Computed values

We ran rev-vdW-DF2 on a neutral missing Mo atom (v_Mo) in titanium molybdenum telluride (TiMoTe4) (P-6m2, No. 187) (24-atom supercell, elemental reference states) and found that its defect formation enthalpy ΔHf is 2.95 eV. When neutral antisite As on the Ga sublattice (As_Ga) (site 3 of 5) in As2 Ga5 P1 Sb2 (Cm, No. 8) (30-atom supercell, elemental reference states) is calculated with MACE-MPA-0+D3(BJ) (machine-learned potential), the defect formation enthalpy ΔHf is 1.21 eV. When neutral interstitial H (H_i) in ordered Cd0.5Hg0.5I2 (P-4m2, No. 115) (24-atom supercell, elemental reference states) is calculated with PBE+D3(BJ), the defect formation enthalpy ΔHf is 1.62 eV. When a neutral missing S atom (v_S) in galena (lead sulphide) (Fm-3m, No. 225) (32-atom cell, Pb-rich growth conditions) is calculated with GGA-PBE (remark: doubtful), the defect formation enthalpy ΔHf is 0.95 eV. When neutral antisite Se on the S sublattice (Se_S) (site 2 of 3) in Pt3 S3 Se2 Te1 (Cm, No. 8) (27-atom supercell, elemental reference states) is calculated with r2SCAN+rVV10 (remark: doubtful: it includes the strain energy of another functional's geometry), the defect formation enthalpy ΔHf is 0.09 eV. When a neutral missing O atom (v_O) in aluminum indium oxide (AlInO3) (R3c, No. 161) (40-atom supercell, elemental reference states) is calculated with GGA-PBEsol, the defect formation enthalpy ΔHf is 4.84 eV. When a neutral Si vacancy (site 1 of 2) in TaSi2 (P3212) (27-atom cell, Si-rich) is calculated with PET-OMat-S (machine-learned potential), the defect formation enthalpy ΔHf is 1.78 eV. We ran GGA-PBE on neutral antisite Ba on the Zr sublattice (Ba_Zr) in cubic BZO (40-atom supercell, elemental reference states) and found that its defect formation enthalpy ΔHf is 10.02 eV. We ran SevenNet-l3i5 (machine-learned potential) on a neutral missing Ti atom (v_Ti) in ScTiCo4 intermetallic (F-43m, No. 216) (24-atom supercell, elemental reference states) and found that its defect formation enthalpy ΔHf is 2.15 eV. We ran LDA on neutral antisite B on the P sublattice (B_P) (3-fold site) in B1 In1 P2 (R3m, No. 160) (28-atom supercell, elemental reference states) and found that its defect formation enthalpy ΔHf is 1.87 eV. When a neutral missing Ga atom (v_Ga) in gallium(III) phosphide (GaP) (I-4m2, No. 119) (32-atom supercell at +1.2% equibiaxial strain parallel to (001), P-rich growth conditions) is calculated with PBE+D3 (remark: doubtful: it includes the strain energy of another functional's geometry), the defect formation enthalpy ΔHf is 3.67 eV. We ran MACE-MPA-0+D3(BJ) (machine-learned potential) on a neutral missing Zr atom (v_Zr) in tetragonal zirconium oxysulfide (P4/nmm, No. 129) (48-atom supercell, elemental reference states) and found that its defect formation enthalpy ΔHf is 6.19 eV. When a neutral missing Al atom (v_Al) (next to 1 As and 3 P) in ordered AlP0.5As0.5 (R3m, No. 160) (28-atom supercell, elemental reference states) is calculated with GGA-PBEsol, the defect formation enthalpy ΔHf is 4.93 eV. We ran PBE+D3(BJ) on neutral interstitial O (O_i) in 2H-tungsten diselenide (24-atom cell, W-rich growth conditions) and found that its defect formation enthalpy ΔHf is -0.06 eV. We ran GGA-PBE on a neutral O interstitial in La2Si3O9 (P63/m) (28-atom cell, from the pure elements) (remark: doubtful: it includes the strain energy of another functional's geometry) and found that its defect formation enthalpy ΔHf is 1.46 eV. We ran LDA on a neutral missing In atom (v_In) in ordered In0.5Ga0.5Se (P-6m2, No. 187) (32-atom supercell, elemental reference states) and found that its defect formation enthalpy ΔHf is 2.58 eV. We ran SCAN on a neutral O interstitial (O_i) in Mg1 O8 P2 Si1 (Amm2, No. 38) (24-atom supercell, elemental reference states) (remark: doubtful: it includes the strain energy of another functional's geometry) and found that its defect formation enthalpy ΔHf is 2.88 eV. We ran GGA-PBEsol on a neutral missing Nb atom (v_Nb) (next to 3 C and 1 N) in C1 N1 Nb2 (P3m1, No. 156) (36-atom supercell, elemental reference states) and found that its defect formation enthalpy ΔHf is 3.60 eV. We ran GGA-PBEsol on neutral antisite Sb on the In sublattice (Sb_In) in indium gallium aluminum antimonide (InGaAlSb3) (Imm2, No. 44) (biaxial ε∥ = +2% on (100) ≡ {100}_tet, 30 atoms/cell, μi from the pure elements) (remark: doubtful) and found that its defect formation enthalpy ΔHf is 1.33 eV. When a neutral Ti vacancy (site 2 of 2) in Ti2SiGe (Pmmm) (32-atom cell, from the pure elements) is calculated with GGA-PBE (remark: doubtful: it includes the strain energy of another functional's geometry), the defect formation enthalpy ΔHf is 1.56 eV. We ran PET-MAD-S 1.6 (machine-learned potential) on a neutral Nb-on-Mo antisite (site 2 of 3) in NbMo3S8 (Pmm2) (24-atom cell, from the pure elements) (remark: doubtful: it includes the strain energy of another functional's geometry) and found that its defect formation enthalpy ΔHf is -0.75 eV. When a neutral missing Se atom (v_Se) in Mo1 S1 Se1 (P-6m2, No. 187) (24-atom supercell, elemental reference states) is calculated with optB88-vdW (remark: doubtful: it includes the strain energy of another functional's geometry), the defect formation enthalpy ΔHf is 2.53 eV. We ran r²SCAN on neutral antisite Pt on the Ti sublattice (Pt_Ti) (11-fold site) in titanium platinum nickel silicide (Ti2PtNiSi2) (Pmn2_1, No. 31) (24-atom supercell, elemental reference states) and found that its defect formation enthalpy ΔHf is 1.72 eV. We ran WC on neutral antisite Mn on the Ta sublattice (Mn_Ta) (site 2 of 2) in tantalum manganese sulfide (Ta4MnS8) (P6_3/mmc, No. 194) (26-atom supercell, elemental reference states) (remark: doubtful: it includes the strain energy of another functional's geometry) and found that its defect formation enthalpy ΔHf is 2.04 eV.